Computed values

Compound & Space group & Method & Remark & Result \\
\hline
monoclinic Pb8S3Se5 & Pm & r²SCAN & - & formation energy per atom -0.7 eV per atom \\
Sr2RuPbO6 & I4/m & GGA-PBE & - & cell volume per atom 14 Å3/atom \\
cubic SrCaHfAlO6 & F-43m & GGA-PBE & - & electronic DOS in a window of about ±0.2 eV centered on the Fermi energy 0.450 states/eV per atom \\
Ti2PtAu & P4/mmm & PET-OMat-S (machine-learned potential) & - & bulk modulus B 154 GPa \\
InGa2AlO6 & Cm & PW91 & doubtful: it includes the strain energy of another functional's geometry & formation energy per atom -2.0 eV per atom \\
trigonal VNbN2 & P321 & MACE-MPA-0 (machine-learned potential) & - & Voigt–Reuss–Hill shear modulus 79.45 GPa; Young's modulus E in the Hill approximation 217.4 GPa; elastic stiffness c11 381.0 GPa; elastic stiffness c12 251.1 GPa; elastic stiffness c13 182.4 GPa; elastic stiffness c33 483.0 GPa \\
hexagonal Sc2Ru2AsP & P-6 & r2SCAN+rVV10 & doubtful: it includes the strain energy of another functional's geometry & formation energy per atom -1.1 eV per atom \\
orthorhombic Sr2ScNbO6 & Amm2 & MACE-MPA-0 (machine-learned potential) & - & cell volume per atom 14 Å3/atom \\